formula & case & method & remark & result \\
\hline
polar orthorhombic (Pca21) ZrO2 with Ba on 3.12% of the cation sites and compensating vacancies on 1.56% of the O sites & stress-free, one quasi-random Zr31BaO63 cell, single domain, axis 1 the long one and 3 along the polarization as counted from fluorite & DFT (PBEsol) & not checked against measurements & piezo coefficient d33 -2.5 pm/V; piezo coefficient d31 -2.1 pm/V; piezo coefficient d32 -4.1 pm/V; piezo coefficient d15 -3.4 pm/V; piezo coefficient d24 8.7 pm/V; effective d33,f of a film clamped by its substrate, along c -4.49 pm/V \\
polar orthorhombic HfO$_2$ with Zr substituting for 50% of the cations & stress-free, one quasi-random Hf16Zr16O64 cell, single domain, axis 1 the long one and 3 along the polarization as counted from fluorite & DFT (r2SCAN) & not checked against measurements & piezo coefficient d33 -1.7 pm/V; piezo coefficient d31 -3.6 pm/V; piezo coefficient d32 -2.3 pm/V; piezo coefficient d15 -3.3 pm/V; piezo coefficient d24 7.4 pm/V; effective d33,f of a film clamped by its substrate, along c -3.48 pm/V \\
Hf$_{0.5}$Zr$_{0.5}$O$_2$:Mn (Pca2₁, 3.12% cation-site substitution, 1.56% of O sites vacant for charge balance) & stress-free, one quasi-random Zr16Hf15MnO63 cell, single domain, axis 1 the long one and 3 along the polarization as counted from fluorite & DFT (r2SCAN) & not checked against measurements & piezo coefficient d33 -1.4 pm/V; piezo coefficient d31 -3.4 pm/V; piezo coefficient d32 -2.5 pm/V; piezo coefficient d15 -3.3 pm/V; piezo coefficient d24 7.8 pm/V; effective d33,f of a film clamped by its substrate, along c -3.11 pm/V \\
Hf$_{0.75}$Zr$_{0.25}$O$_2$:Sc (Pca2₁, 6.25% cation-site substitution, 1.56% of O sites vacant for charge balance) & stress-free, one quasi-random Hf23Zr7Sc2O63 cell, single domain, axis 1 the long one and 3 along the polarization as counted from fluorite & DFT (LDA) & not checked against measurements & piezo coefficient d33 -2.4 pm/V; piezo coefficient d31 -0.8 pm/V; piezo coefficient d32 -2.1 pm/V; piezo coefficient d15 -1.4 pm/V; piezo coefficient d24 8.2 pm/V; effective d33,f of a film clamped by its substrate, along c -3.45 pm/V \\
HfO$_2$:Nd (Pca2₁, 6.25% cation-site substitution, 1.56% of O sites vacant for charge balance) & stress-free, one quasi-random Hf30Nd2O63 cell, single domain, axis 1 the long one and 3 along the polarization as counted from fluorite & hybrid DFT (HSE06) & not checked against measurements & piezo coefficient d33 -1.9 pm/V; piezo coefficient d31 -4.1 pm/V; piezo coefficient d32 -1.7 pm/V; piezo coefficient d15 -4.6 pm/V; piezo coefficient d24 5.3 pm/V; effective d33,f of a film clamped by its substrate, along c -3.57 pm/V \\
Yb-doped wurtzite AlN with Yb on 16.7% of cation sites & stress-free, one quasi-random Al40Yb8N48 cell, single domain & DFT (PBEsol) & the same calculation in r2SCAN+rVV10 missed its lab check & piezo coefficient d33 11.7 pm/V; piezo coefficient d31 -4.8 pm/V; piezo coefficient d15 -3.7 pm/V; effective d33,f of a film clamped by its substrate, along c 7.33 pm/V \\
ZrO$_2$:Ni (Pca2₁, 9.38% cation-site substitution, 4.69% of O sites vacant for charge balance) & stress-free, one quasi-random Zr29Ni3O61 cell, single domain, axis 1 the long one and 3 along the polarization as counted from fluorite & r2SCAN+rVV10 & not checked against measurements & piezo coefficient d33 -1.2 pm/V; piezo coefficient d31 5.6 pm/V; piezo coefficient d32 -4.9 pm/V; piezo coefficient d15 4.0 pm/V; piezo coefficient d24 18.2 pm/V; effective d33,f of a film clamped by its substrate, along c -1.65 pm/V \\
polar o-HfO$_2$ co-doped on the cation sublattice with Sc (3.12%) and Nb (3.12%) & stress-free, one quasi-random Hf30ScNbO64 cell, single domain, axis 1 the long one and 3 along the polarization as counted from fluorite & DFT (r2SCAN) & not checked against measurements & piezo coefficient d33 -1.5 pm/V; piezo coefficient d31 -4.1 pm/V; piezo coefficient d32 -1.8 pm/V; piezo coefficient d15 -3.5 pm/V; piezo coefficient d24 6.8 pm/V; effective d33,f of a film clamped by its substrate, along c -3.14 pm/V \\
wurtzite AlN with Ga on 4.17% of the cation sites and Y on 4.17% of the cation sites & stress-free, one quasi-random Al44Ga2Y2N48 cell, single domain & DFT (LDA) & the same calculation in r2SCAN+rVV10 missed its lab check & piezo coefficient d33 6.9 pm/V; piezo coefficient d31 -2.9 pm/V; piezo coefficient d15 -3.7 pm/V; effective d33,f of a film clamped by its substrate, along c 4.89 pm/V \\
wurtzite AlN co-doped with Ca (25% of cation sites) and Ge (25% of cation sites) & stress-free, one quasi-random Al24Ca12Ge12N48 cell, single domain & DFT (r2SCAN) & the same calculation in r2SCAN+rVV10 missed its lab check & piezo coefficient d33 8.0 pm/V; piezo coefficient d31 -3.5 pm/V; piezo coefficient d15 -3.4 pm/V; effective d33,f of a film clamped by its substrate, along c 5.16 pm/V \\
Yb-doped wurtzite AlN with Yb on 25% of cation sites & stress-free, one quasi-random Al36Yb12N48 cell, single domain & hybrid DFT (HSE06) & the same calculation in r2SCAN+rVV10 missed its lab check & piezo coefficient d33 12.8 pm/V; piezo coefficient d31 -5.3 pm/V; piezo coefficient d15 -3.5 pm/V; effective d33,f of a film clamped by its substrate, along c 7.80 pm/V \\
wurtzite AlN co-doped with Mg (6.25% of cation sites) and W (2.08% of cation sites) & stress-free, one quasi-random Al44Mg3WN48 cell, single domain & DFT (LDA) & the same calculation in r2SCAN+rVV10 missed its lab check & piezo coefficient d33 7.9 pm/V; piezo coefficient d31 -3.1 pm/V; piezo coefficient d15 -3.1 pm/V; effective d33,f of a film clamped by its substrate, along c 5.76 pm/V \\
orthorhombic HfO$_2$ (Pca21, No. 29) with 12.5% of its cations replaced by Al, one (001) cation plane being filled before the adjacent one is started, and 3.12% of its O sites left vacant to balance the charge & stress-free, Hf28Al4O62 cell, single domain, axis 1 the long one and 3 along the polarization as counted from fluorite & r2SCAN+rVV10 & not checked against measurements; uncertain, as one strain is very soft & piezo coefficient d33 -1.7 pm/V; piezo coefficient d31 -5.8 pm/V; piezo coefficient d32 -0.9 pm/V; piezo coefficient d15 -7.4 pm/V; piezo coefficient d24 14.4 pm/V \\
Hf$_{0.5}$Zr$_{0.5}$O$_2$:Al (Pca2₁, 18.8% cation-site substitution, 4.69% of O sites vacant for charge balance) & stress-free, one quasi-random Hf13Zr13Al6O61 cell, single domain, axis 1 the long one and 3 along the polarization as counted from fluorite & DFT (PBEsol) & not checked against measurements & piezo coefficient d33 -4.4 pm/V; piezo coefficient d31 -0.6 pm/V; piezo coefficient d32 -1.2 pm/V; piezo coefficient d15 -0.9 pm/V; piezo coefficient d24 6.3 pm/V; effective d33,f of a film clamped by its substrate, along c -4.94 pm/V \\
wurtzite AlN co-doped with Ca (8.33% of cation sites) and Ge (8.33% of cation sites) & stress-free, one quasi-random Al40Ca4Ge4N48 cell, single domain & r2SCAN+rVV10 & this method missed its lab check & piezo coefficient d33 6.0 pm/V; piezo coefficient d31 -2.5 pm/V; piezo coefficient d15 -3.7 pm/V; effective d33,f of a film clamped by its substrate, along c 4.33 pm/V \\
polar orthorhombic (Pca21) HfO2 with Y on 3.12% of the cation sites and Ta on 3.12% of the cation sites & stress-free, one quasi-random Hf30YTaO64 cell, single domain, axis 1 the long one and 3 along the polarization as counted from fluorite & DFT (PBEsol) & not checked against measurements & piezo coefficient d33 -2.0 pm/V; piezo coefficient d31 -2.9 pm/V; piezo coefficient d32 -1.8 pm/V; piezo coefficient d15 -2.6 pm/V; piezo coefficient d24 7.7 pm/V; effective d33,f of a film clamped by its substrate, along c -3.53 pm/V \\